First-principles data

Compound, Space group, Theory, Result, measured
D03-ordered Fe3Al, -, r2SCANh, unit cell dimension a 5.832 angstrom, "a = 5.793 Å (D03, XRD)"
BaPd(IO3)4, "P1, #1", HSE06 hybrid DFT, "unit cell dimension a 5.968 angstrom; b lattice parameter 7.446 angstrom; lattice parameter c 8.144 angstrom; unit cell angle ∠(b, c) 105.16 degrees; angle β between lattice vectors a and c 95.11 degrees; interaxial angle gamma 112.49 degrees", -
β-Ga2O3, -, B3LYP, compression modulus 172 GPa, "bulk modulus 185 GPa (β, single crystal)"
BaGd2ZnO5, "Pnma, #62", r2SCAN+D4, formation energy per atom -3.14 eV/atom, -